Computed values

- LaCuSe2 (P21/c): DD-r2SCANH with spin-orbit coupling computed band-gap energy 1.76 eV